Computed values

SiGe₂ in C222₁ by HSE06 (remark: doubtful: it includes the strain energy of another functional's geometry) => alloy formation energy referenced to the P43212 phases of germanium and silicon 24.89 meV atom⁻¹